Calculated properties

formula & symmetry & system & method & remark & result \\
\hline
ScNiF$_{5}$ & C2/c, no. 15 & neutral He$_{\mathrm{i}}$, simulation box of 28 atoms & hybrid DFT (HSE06) & not the ground state & theoretical widest gap near the Fermi level 6.055 eV; theoretical gap between filled and empty levels 6.055 eV; net spin moment of the cell 8 μB; largest spin moment on one atom 1.801 μB \\
γ-palladium chloride & - & 2D slab, 4 ML & r2SCAN+rVV10 & - & electron affinity 5.74 eV \\
ScRhCoIn & F$\bar{4}$3m, no. 216 & - & hybrid DFT (HSE06) & - & density of states within about 0.2 eV of the Fermi level 0.142 states/eV per atom \\
Cs3RbSn4Bi4 & Cm & - & PET-OMat-S+D3(BJ) (machine-learned potential) & - & volume 42.5 Å³ per atom \\